HfSn3S5Se2Te [P1] by PBE -> average distance d_avg from Hf to the 6 nearest atoms 2.663 Å
orthorhombic W2HfSnS8 [Pmm2] by PBE+D3(BJ) -> average distance d_avg from Hf to the 6 nearest atoms 2.549 Å
monoclinic ordered Hf0.25Zr0.25Ti0.5O2 [C2] by PBEsol -> average distance d_avg from Hf to the 6 nearest atoms 2.058 Å, average distance d_avg from Zr to the 6 nearest atoms 2.074 Å
orthorhombic ordered Ba0.5Sr0.5Hf0.5Ti0.5O3 [Pmm2] by PBEsol -> average distance d_avg from Hf to the 6 nearest atoms 2.063 Å